First-principles data

tetragonal BTO (No. 99) was studied in PW91, where its ΔE relative to Amm2 equals 1.80 meV per atom.